With r2SCAN ΔSCF, we obtain for zirconium-site magnesium neighboring zirconium-site hafnium in monoclinic zirconium dioxide (P21/c, no. 14) (charge 0, atom: O with 1 O at 1.49 Å, 1 Mg at 2.06 Å and 1 Zr at 2.22 Å, 2.1 Å from the defect) (remark: such values missed their lab check) an O 1s BE shift referenced to the same crystallographic site in the pristine host of 2.16 eV, an O 1s XPS chemical shift vs. the mean of all oxygen sites in the defect-free crystal of 1.94 eV, an initial-state component of the oxygen 1s XPS chemical shift, referenced to the same crystallographic site in the defect-free host of 1.87 eV and a final-state term of the O 1s CLS (referenced to the equivalent site in the defect-free bulk) of 0.29 eV.